Computed values

Q: What does r2SCAN+U give for Sr2Co(SO3)3 in P-1?
A: The magnetic moment is 0.0 Bohr magnetons per atom.

Task: estimate the r2SCAN result for Fe2IrSi in F-43m.
Answer: magnetic moment 1.3 Bohr magnetons per atom

Task: estimate the r2SCAN result for Y3SnN2 in P6_3/mmc.
Answer: magnetic moment 0.0 Bohr magnetons per atom

Task: estimate the r2SCAN+rVV10 result for Sr2Ca2As2O in I4/mmm.
Answer: magnetic moment 0.0 Bohr magnetons per atom

Task: estimate the r2SCAN result for divanadium nitride in Pnnm.
Answer: magnetic moment 0.0 Bohr magnetons per atom

Task: estimate the r2SCAN result for Y2TiN3 in P-3m1.
Answer: magnetic moment 0.0 Bohr magnetons per atom

Task: estimate the r2SCAN result for Fe5Ge in P-3m1.
Answer: magnetic moment 2.1 Bohr magnetons per atom

Task: estimate the HSE06+D3 result for LiMg2InTe4 in I-42m.
Answer: magnetic moment 0.0 Bohr magnetons per atom

Task: estimate the r2SCAN result for NiAs-type titanium monoantimonide (remark: the magnetic order is undecided).
Answer: magnetic moment 0.0 Bohr magnetons per atom

Task: estimate the r2SCAN result for CuTiVS4 in Pmma (remark: the magnetic order is undecided).
Answer: magnetic moment 0.3 Bohr magnetons per atom

Task: estimate the r2SCAN+rVV10 result for sillimanite (Al2SiO5).
Answer: magnetic moment 0.0 Bohr magnetons per atom

Task: estimate the r2SCAN+rVV10 result for Zn2BeO3 in Cmc2_1.
Answer: magnetic moment 0.0 Bohr magnetons per atom

Task: estimate the r2SCAN result for SrCa2CdO4 in R-3m.
Answer: magnetic moment 0.0 Bohr magnetons per atom

Q: What does PBEsol give for Ti6SnSb in Pm-3?
A: The magnetic moment is 0.0 Bohr magnetons per atom.

Task: estimate the HSE06 result for MgMo2O4 in F-43m.
Answer: magnetic moment 0.0 Bohr magnetons per atom

Q: What does r2SCAN give for ZnSb4O9 in P2/c?
A: The magnetic moment is 0.0 Bohr magnetons per atom.

Task: estimate the HSE06 result for chalcopyrite LiGaTe2 in I-42d.
Answer: magnetic moment 0.0 Bohr magnetons per atom

Task: estimate the r2SCAN result for A15 Nb3Si.
Answer: magnetic moment 0.0 Bohr magnetons per atom

Task: estimate the r2SCAN result for Bi6RuO12 in R-3 (remark: the magnetic order is undecided).
Answer: magnetic moment 0.1 Bohr magnetons per atom

Q: What does r2SCAN give for Co3PtO6 in P2/m?
A: The magnetic moment is 0.1 Bohr magnetons per atom.

Q: What does r2SCAN+D4 give for Bi2GeSe4 in R-3m?
A: The magnetic moment is 0.0 Bohr magnetons per atom.

Task: estimate the r2SCAN result for lithium zinc thiophosphate in I-4.
Answer: magnetic moment 0.0 Bohr magnetons per atom

Task: estimate the r2SCAN result for Nb2As3 in C2/m.
Answer: magnetic moment 0.0 Bohr magnetons per atom

Q: What does r2SCAN give for Ca3LaNi2 in C2/m?
A: The magnetic moment is 0.0 Bohr magnetons per atom.

Q: What does r2SCANh give for HgZn3S4 in Pmn2_1?
A: The magnetic moment is 0.0 Bohr magnetons per atom.

Q: What does r2SCAN give for CsPbLaF6 in P3?
A: The magnetic moment is 0.0 Bohr magnetons per atom.

Task: estimate the r2SCAN result for Sc2MgN in Cmcm (remark: the magnetic order is undecided).
Answer: magnetic moment 0.1 Bohr magnetons per atom

Task: estimate the r2SCAN result for Y4Ni2GaGe4 in C2/m.
Answer: magnetic moment 0.0 Bohr magnetons per atom

Q: What does r2SCAN give for Cd6PtO8 in Fm-3m?
A: The magnetic moment is 0.0 Bohr magnetons per atom.

Q: What does r2SCAN+U give for Cu3ZnW4O16 in P1?
A: The magnetic moment is 0.0 Bohr magnetons per atom.

Q: What does r2SCAN+rVV10 give for stibioclaudetite (SbAsO3)?
A: The magnetic moment is 0.0 Bohr magnetons per atom.

Task: estimate the r2SCAN result for ZnH3CPO4 in R-3.
Answer: magnetic moment 0.0 Bohr magnetons per atom